PBE0-D3(BJ) gives the gas-phase reaction Zr(OMe)4(NHMe2) → Zr(OMe)4 + HNMe2 (remark: not checked against measurements) a bond dissociation enthalpy at 298 K of 63.9 kJ/mol and a reaction entropy at 298 K and 1 bar of 146 J/(mol K).
r2SCAN-D4//PBE0-D3(BJ) predicts that the gas-phase reaction As(NMe2)2 → As(NMe2) + NMe2 (remark: not checked against measurements; a ground state's spin is unsure) has a bond dissociation enthalpy at 298 K of 218.6 kJ/mol.
r2SCAN-D4//PBE0-D3(BJ) predicts that the gas-phase reaction Co(CO)3 → Co(CO)2 + CO (remark: this method missed its lab check) has a bond dissociation enthalpy at 298 K of 167.8 kJ/mol.
ωB97M-V//PBE0-D3(BJ) predicts that the gas-phase reaction AlCl2(OPh) → AlCl2 + OPh (remark: not checked against measurements) has a bond dissociation enthalpy at 298 K of 404.4 kJ/mol, a Gibbs energy of reaction at 298 K and 1 bar of 354 kJ/mol, a Gibbs energy of reaction at 500 K and 1 bar of 318 kJ/mol and a Gibbs energy of reaction at 700 K and 1 bar of 281 kJ/mol.
PBE0-D3(BJ) gives the gas-phase reaction As(CF3)Cl2 → AsCl2 + CF3 a bond dissociation enthalpy at 298 K of 221.8 kJ/mol and a reaction entropy at 298 K and 1 bar of 180 J/(mol K).
PBE0-D3(BJ) gives the gas-phase reaction SnH3(SiH3) → SnH3 + SiH3 a bond dissociation enthalpy at 298 K of 272.7 kJ/mol and a reaction entropy at 298 K and 1 bar of 152 J/(mol K).
r2SCAN-D4//PBE0-D3(BJ) predicts that the gas-phase reaction Te(OH)2 → Te(OH) + OH (remark: not checked against measurements) has a bond dissociation enthalpy at 298 K of 277.8 kJ/mol.
r2SCAN-D4//PBE0-D3(BJ) predicts that the gas-phase reaction PH2(OtBu) → PH2 + OtBu (remark: not checked against measurements) has a bond dissociation enthalpy at 298 K of 300.6 kJ/mol.
PBE0-D3(BJ) gives the gas-phase reaction Cr(CO)5(CNMe) → Cr(CO)4(CNMe) + CO (CNMe: methyl isocyanide) (remark: this method missed its lab check) a bond dissociation enthalpy at 298 K of 182.2 kJ/mol and a reaction entropy at 298 K and 1 bar of 182 J/(mol K).
ωB97M(2)//PBE0-D3(BJ) gives the gas-phase reaction B(allyl)Cl2 → BCl2 + allyl (remark: not checked against measurements) a bond dissociation enthalpy at 298 K of 378.7 kJ/mol.
ωB97M-V//PBE0-D3(BJ) gives the gas-phase reaction CrF → Cr + F a bond dissociation enthalpy at 298 K of 482.7 kJ/mol, a Gibbs energy of reaction at 298 K and 1 bar of 455 kJ/mol, a Gibbs energy of reaction at 500 K and 1 bar of 435 kJ/mol and a Gibbs energy of reaction at 700 K and 1 bar of 415 kJ/mol.
r2SCAN-D4//PBE0-D3(BJ) predicts that the gas-phase reaction AuMe(CO) → AuMe + CO (remark: this method missed its lab check) has a bond dissociation enthalpy at 298 K of 161.7 kJ/mol.
PBE0-D3(BJ) predicts that the gas-phase reaction CH2Br2 → CHBr2 + H has a bond dissociation enthalpy at 298 K of 389.9 kJ/mol and a reaction entropy at 298 K and 1 bar of 126 J/(mol K).
r2SCAN-D4//PBE0-D3(BJ) predicts that the gas-phase reaction Fe(C6H6)(dmbd) → Fe(dmbd) + C6H6 (dmbd: 2,3-dimethylbutadiene) (remark: not checked against measurements) has a bond dissociation enthalpy at 298 K of 241.5 kJ/mol.
ωB97M-V//PBE0-D3(BJ) predicts that the gas-phase reaction Pd(dmae)2 → Pd(dmae) + dmae (dmae: 2-dimethylaminoethoxo) (remark: not checked against measurements; unsure, as CCSD(T) disagrees) has a bond dissociation enthalpy at 298 K of 391.2 kJ/mol, a Gibbs energy of reaction at 298 K and 1 bar of 317 kJ/mol, a Gibbs energy of reaction at 500 K and 1 bar of 266 kJ/mol and a Gibbs energy of reaction at 700 K and 1 bar of 215 kJ/mol.
ωB97M-V//PBE0-D3(BJ) predicts that the gas-phase reaction Ga(SiCl3)Cl2 → GaCl2 + SiCl3 (remark: not checked against measurements) has a bond dissociation enthalpy at 298 K of 276.9 kJ/mol, a Gibbs energy of reaction at 298 K and 1 bar of 227 kJ/mol, a Gibbs energy of reaction at 500 K and 1 bar of 190 kJ/mol and a Gibbs energy of reaction at 700 K and 1 bar of 153 kJ/mol.
r2SCAN-D4//PBE0-D3(BJ) gives the gas-phase reaction Fe(CO)4(SMe2) → Fe(CO)3(SMe2) + CO (remark: this method missed its lab check; a ground state's spin is unsure) a bond dissociation enthalpy at 298 K of 167.6 kJ/mol.
PBE0-D3(BJ) predicts that the gas-phase reaction ZnMe(OiPr) → ZnMe + OiPr (remark: not checked against measurements) has a bond dissociation enthalpy at 298 K of 352.1 kJ/mol and a reaction entropy at 298 K and 1 bar of 158 J/(mol K).
r2SCAN-D4//PBE0-D3(BJ) predicts that the gas-phase reaction CoCl3 → CoCl2 + Cl has a bond dissociation enthalpy at 298 K of 244.1 kJ/mol.
CCSD(T)//PBE0-D3(BJ) predicts that the gas-phase reaction Se(SMe)2 → Se(SMe) + SMe (remark: not checked against measurements) has a bond dissociation enthalpy at 298 K of 204.5 kJ/mol.
ωB97M(2)//PBE0-D3(BJ) predicts that the gas-phase reaction Hf(NH2)(OMe)3 → Hf(OMe)3 + NH2 (remark: not checked against measurements) has a bond dissociation enthalpy at 298 K of 427.9 kJ/mol.
ωB97M-V//PBE0-D3(BJ) gives the gas-phase reaction GeH2Et2 → GeH2Et + Et a bond dissociation enthalpy at 298 K of 312.0 kJ/mol, a Gibbs energy of reaction at 298 K and 1 bar of 253 kJ/mol, a Gibbs energy of reaction at 500 K and 1 bar of 212 kJ/mol and a Gibbs energy of reaction at 700 K and 1 bar of 171 kJ/mol.
ωB97M-V//PBE0-D3(BJ) gives the gas-phase reaction MoF5(OiPr) → MoF5 + OiPr (remark: not checked against measurements; unsure, as CCSD(T) disagrees) a bond dissociation enthalpy at 298 K of 255.8 kJ/mol, a Gibbs energy of reaction at 298 K and 1 bar of 198 kJ/mol, a Gibbs energy of reaction at 500 K and 1 bar of 157 kJ/mol and a Gibbs energy of reaction at 700 K and 1 bar of 116 kJ/mol.
ωB97M(2)//PBE0-D3(BJ) gives the gas-phase reaction AsH2Ph → AsH2 + Ph (remark: not checked against measurements) a bond dissociation enthalpy at 298 K of 314.5 kJ/mol.